formula & space group & system & method & result & experiment \\
\hline
Co2B & I4/mcm, #140 & +0.5% uniaxial strain along [110] & optB86b-vdW & total magnetic moment per atom 0.57 μ_B/atom & unstrained Co2B (Al2Cu type, I4/mcm): saturation moment per atom = 0.507 μB (bulk magnetic measurements) \\
In2CoNiSn2 & R3m, #160 & +1.6% biaxial strain in the (11-20) plane & DFT (LDA) & DOS within ~0.2 eV of EF 0.613 states/eV per atom; strain energy Es 4.985 meV atom⁻¹; half-trace of the in-plane stress tensor (compression negative) 2.473 GPa & - \\
Hf2PtS6 & R-3, #148 & - & DFT (LDA) & calculated Eg^dir 1.441 eV & - \\
Ni3AgCuIn3 & Pmm2 & on the lattice of Ni3AgCuAl3 & TM & DOS within ~0.2 eV of EF 0.425 states/eV per atom & - \\